DFT results

r2SCAN+rVV10 run on individual platinum atom on otherwise adsorbate-free NiSi(010) (Pnma indexing, smallest lattice constant b) (remark: the thin slab distorts; the surface is metastable, as it has a lower form) finished: nearest-neighbour distance to Si at the preferred adsorption site = 2.33 Å, height above the topmost atom of the clean surface at the most stable adsorption site = 0.58 Å, Bader charge at the most stable site = -1.32 e, absolute Hirshfeld spin moment of the adatom at its most stable site = 0.00 Bohr magnetons
ωB97M-V/SMD//B3LYP-D4 run on aqueous cleavage of the Sn-O bond of Sn(OH)3-OSi(OH)3 (a cluster model of a silicate of Sn) by acid hydrolysis with H3O⁺, with 3 extra water molecules treated explicitly, 1 mol L⁻¹ etchant, via hydrolysis (remark: this method missed its lab check; the metal has fewer neighbors than in many solids, so may react far more easily than its film; the metal may hold too few waters; ωB97M-V's barriers on metals are below measured ones; forms with a further bridge, which can be much lower, were left out) finished: gas-phase electronic component of the free-energy barrier at 25 °C = 83.3 kJ/mol, contribution of implicit solvation to the free energy of activation at 25 °C = -37.4 kJ/mol, ΔZPE term of the free-energy barrier ΔG‡ at 25 °C = -1.4 kJ/mol, thermal correction to ΔH‡ at 25 °C (ZPE not included) = -1.7 kJ/mol, entropy term (-TΔS) of the free energy barrier at 25 °C = 2.4 kJ/mol
HSE06 run on magnesium- and zirconium-codoped wurtzite AlN, with 16.7% and 16.7% of cation sites occupied, respectively, fully relaxed, single Al32Mg8Zr8N48 SQS, single domain (remark: the same calculation in r2SCAN+rVV10 missed its lab check) finished: piezoelectric coefficient d33 = 17.1 pm/V, piezoelectric coefficient d31 = -6.2 pm/V, piezoelectric coefficient d15 = -3.0 pm/V, effective d33,f of a film clamped by its substrate, along c = 10.54 pm/V
transition-state theory on optB88-vdW//r2SCAN+rVV10 run on amorphous SiO2 with 4.1 OH per nm², HfCl4 adsorbed on a full inhibitor layer of butyl(dimethylamino)dimethylsilane (bound by SiMe2(nBu)(NMe2) + H* → SiC6H15* + C2H7N; 2.1 per nm²), less one molecule per cell,, 1.45 nm² cell (remark: not checked against measurements; one patch of a glass that a learned potential made; the slab has a lower form; with estimated vibrations) finished: Arrhenius parameter Ea of molecular desorption at 250 °C = 1.04 eV, decadic logarithm of the molecular desorption rate constant in s⁻¹ at 150 °C = 5.3, decadic logarithm of the molecular desorption rate constant in s⁻¹ at 250 °C = 7.7, decadic logarithm of the molecular desorption rate constant in s⁻¹ at 350 °C = 9.3
PBEsol ΔSCF on HSE06 geometries run on amorphous HfO2 on amorphous Al2O3, O atom (bonded to 2 Al at 1.85 to 2.04 Å and 1 Hf at 2.19 Å; 2.3 Å from the defect's centre; 1.2 Å into the amorphous Al2O3 from the interface) at an O vacancy (charge +2; 0.5 Å into the amorphous Al2O3 from the interface) in a stack (remark: atoms' shifts narrowly missed their lab check; one small model of the interface; includes a wider rearrangement of the stack) finished: O 1s core-level shift relative to the same atom in the defect-free structure = 1.37 eV, initial-state part of the defect-induced O 1s BE shift (same atom, with vs. without the defect) = 1.38 eV, ΔEB^final(O 1s), screening term only, vs. the same atom without the defect = -0.01 eV
HSE06 ΔSCF on r2SCAN geometries run on amorphous In-Ga-Zn oxide (In:Ga:Zn = 1:4:1), In atom (neighbours O at 2.03, 2.07, 2.12, 2.15 and 2.26 Å; nearest metal Ga at 2.97 Å), defect-free, quenched sample 1 (remark: not checked against measurements; a learned potential made the glass) finished: In 3d core-level binding energy shift relative to the In average in the defect-free film = -0.01 eV
PBEsol + Boltzmann transport with electron-phonon scattering run on LiNi2Si in Fm-3m (remark: the same calculation in r2SCAN missed its lab check on Hall coefficients for a constant mean free path) finished: ordinary low-field Hall coefficient RH at 295 K (negative for electrons) = 0.708 ×10⁻¹⁰ m³/C, phonon-limited μH(295 K) = 12 cm2/V·s
a collision-limit estimate on r2SCAN-D4//PBE0-D3(BJ) run on gas-phase reaction InCl3 → InCl2 + Cl (remark: not checked against measurements) finished: upper-limit estimate of log10(k∞ / s⁻¹) at T = 200 °C = -21.7, upper-limit estimate of log10(k∞ / s⁻¹) at T = 300 °C = -14.9, upper-limit estimate of log10(k∞ / s⁻¹) at T = 400 °C = -10.1
PBE0-D3(BJ)/SMD//B3LYP-D4 with no outer waters run on aqueous conversion of [Y(NO3)(H2O)7]²⁺ (capped square antiprismatic, singlet, ligand bound by 2 O) to [Y(NO3)(H2O)6]²⁺ (square antiprismatic, singlet, ligand bound by 2 O), balanced by liquid water; ligand, in any protonation state: nitrate (remark: not checked against measurements) finished: standard Gibbs energy change (ΔG°, 25 °C) = -6.9 kJ/mol
r2SCAN+rVV10//rev-vdW-DF2 run on the reaction BC* → B* + C* on Ru(10-15) (remark: not checked against measurements) finished: surface reaction energy ΔE, each adsorbate in its own cell = -0.20 eV
r2SCAN + T-matrix and Boltzmann transport run on diamond cubic Si in Fd-3m, interstitial F, charge -1, no free-carrier scattering, 1e20 defects/cm³ (remark: this method missed its lab check on dopants that give free carriers) finished: average inverse relaxation time for phonon-defect scattering at 1 THz (force-constant change ΔK only) = 0.030 ns⁻¹, average inverse relaxation time for phonon-defect scattering at 1.5 THz (force-constant change ΔK only) = 0.18 ns⁻¹, average inverse relaxation time for phonon-defect scattering at 2 THz (force-constant change ΔK only) = 0.81 ns⁻¹, average inverse relaxation time for phonon-defect scattering at 3 THz (force-constant change ΔK only) = 97 ns⁻¹, average inverse relaxation time for phonon-defect scattering at 4 THz (force-constant change ΔK only) = 110 ns⁻¹, average inverse relaxation time for phonon-defect scattering at 6 THz (force-constant change ΔK only) = 55 ns⁻¹
DD-r2SCAN run on monoclinic HfO2 in P21/c, Mn on Hf's site, in its lowest form at each charge (remark: the supercell may bias an open shell's anisotropy; not checked against measurements) finished: slope of the defect formation energy versus biaxial strain in the (001) plane (tensile positive) for charge state 0 = 189 meV/%, strain derivative of the defect formation energy under uniaxial tension along [100], charge state 0 = 28 meV/%
ωB97M-V//ωB97X-D3(BJ) run on the gas-phase dissociative ionization e⁻ + SiOI2 → SiOI⁺ + I + 2 e⁻ (remark: not checked against measurements) finished: thermodynamic energy threshold E_thr at 0 K = 11.33 eV
HSE06 run on wurtzite AlN in P63mc, Ni on Al's site, in its lowest form at each charge (remark: not checked against measurements) finished: min eig(Pij), elastic dipole tensor, q = -1, EF − E_VBM = 0 (positive for expansion) = -1.8 eV, intermediate principal value of the elastic dipole tensor (positive = expansive) for charge state -1, Fermi level at the VBM = 8.2 eV, most positive principal value of the elastic dipole tensor for charge state -1, Fermi level pinned at the VBM (positive for an expansive defect) = 10.3 eV
r²SCAN run on Al1 Ni1 in Pm-3m, tensile axis ∥ [100], all other σij = 0 (remark: past the first instability in r2SCAN) finished: volume change at 55% tensile strain = 21.8 %, volume change at 57.5% tensile strain = 23.5 %, volume change at 60% tensile strain = 25.2 %, volume change at 62.5% tensile strain = 26.9 %, volume change at 65% tensile strain = 28.6 %, volume change at 67.5% tensile strain = 30.3 %
rev-vdW-DF2 run on reaction Mo(N(CH3)2)* + H* → Mo* + HN(CH3)2* on Si-terminated Mo3Si(110) (remark: the saddle is only one stage's, and another may be higher; DFT didn't follow the whole path) finished: Mo–N distance in the transition state, breaking bond = 2.11 Å, TS N···H distance (bond formation) = 1.60 Å, abs(ν_imag) at the TS, rigid slab = 1145 cm⁻¹, Bader charge on the adsorbate in the transition state (net) = 0.03 e, ΔZPE‡ (forward) = -0.10 eV